Calculated properties

Formula; Symmetry; Case; Theory; Result; measured
AgGaSO; Pc; P1 order with 50% unlike pairs; r2SCAN+D4; "photon energy at which the absorption coefficient reaches 10 μm⁻¹ 2.545 eV; reflectivity at 589 nm 19.54 %; RI at 589 nm 2.570; RI at 193 nm 2.273; 193 nm extinction coefficient 1.241"; -
KBiSn2O6; R3, no. 146; keeping the KBiTi2O6 lattice; DSH; "photon energy at which the absorption coefficient reaches 10 μm⁻¹ 6.168 eV; reflectivity at 589 nm 10.68 %; RI at 589 nm 1.971; 589 nm extinction coefficient 0.000; RI at 193 nm 2.803; 193 nm extinction coefficient 0.267"; -
InGa6P4Sb3; Cm; +1.5% uniaxial strain along [010]; r2SCANh; "photon energy at which the absorption coefficient reaches 10 μm⁻¹ 2.302 eV; reflectivity at 589 nm 34.92 %; RI at 589 nm 3.858; 589 nm extinction coefficient 0.339; RI at 193 nm 1.388; 193 nm extinction coefficient 2.844"; -
Al3BNP3; Cm, no. 8; -; revM06; "photon energy at which the absorption coefficient reaches 10 μm⁻¹ 4.345 eV; reflectivity at 589 nm 21.08 %; RI at 589 nm 2.698; 589 nm extinction coefficient 0.000; RI at 193 nm 3.745; 193 nm extinction coefficient 1.811"; -
ordered Y3Sc0.5Al0.5N4; P2/m, no. 10; -; PBEsol; "photon energy at which the absorption coefficient reaches 10 μm⁻¹ 1.164 eV; reflectivity at 589 nm 28.86 %; RI at 589 nm 3.001; 589 nm extinction coefficient 0.931; RI at 193 nm 2.573; 193 nm extinction coefficient 1.453"; -
NiN4H6O4; C2/m, no. 12; 6 GPa; revPBE0; "photon energy at which the absorption coefficient reaches 10 μm⁻¹ 4.774 eV; reflectivity at 589 nm 9.573 %; RI at 589 nm 1.896; 589 nm extinction coefficient 0.000; RI at 193 nm 2.029; 193 nm extinction coefficient 0.980"; -
InAl4BAs6; Cm, no. 8; keeping the InAl4BP6 lattice; MN15; "photon energy at which the absorption coefficient reaches 10 μm⁻¹ 4.689 eV; reflectivity at 589 nm 21.67 %; RI at 589 nm 2.742; 589 nm extinction coefficient 0.000; RI at 193 nm 4.371; 193 nm extinction coefficient 2.058"; -
CaO; P63mc; -; PBEsol; "photon energy at which the absorption coefficient reaches 10 μm⁻¹ 4.718 eV; reflectivity at 589 nm 10.12 %; RI at 589 nm 1.933; 589 nm extinction coefficient 0.000; RI at 193 nm 1.919; 193 nm extinction coefficient 1.322"; CaO (lime, cubic, Fm-3m): refractive index = 1.837 (at 589 nm)
cubic perovskite KNbO3; -; under uniaxial strain of +0.5% in the [001] direction; HISS; "photon energy at which the absorption coefficient reaches 10 μm⁻¹ 4.416 eV; reflectivity at 589 nm 14.66 %; RI at 589 nm 2.241; 589 nm extinction coefficient 0.000; RI at 193 nm 2.350; 193 nm extinction coefficient 1.333"; unstrained KNbO3 (Amm2): refractive index = 2.2 (single crystal, at 633 nm)
Mg2PbO4; C2/m, no. 12; -; TPSS; "photon energy at which the absorption coefficient reaches 10 μm⁻¹ 2.548 eV; reflectivity at 589 nm 17.52 %; RI at 589 nm 2.395; 589 nm extinction coefficient 0.299; RI at 193 nm 2.161; 193 nm extinction coefficient 1.027"; -
NpCl3; P6_3/m, no. 176; under uniaxial strain of +0.5% in the [0001] direction; PBEsol; "photon energy at which the absorption coefficient reaches 10 μm⁻¹ 3.199 eV; reflectivity at 589 nm 16.32 %; RI at 589 nm 2.355; 589 nm extinction coefficient 0.030; RI at 193 nm 2.696; 193 nm extinction coefficient 0.694"; -
BaSr4SnS6; C2/m, no. 12; -; r2SCAN; "photon energy at which the absorption coefficient reaches 10 μm⁻¹ 3.283 eV; reflectivity at 589 nm 19.01 %; RI at 589 nm 2.546; 589 nm extinction coefficient 0.000; RI at 193 nm 1.950; 193 nm extinction coefficient 1.196"; -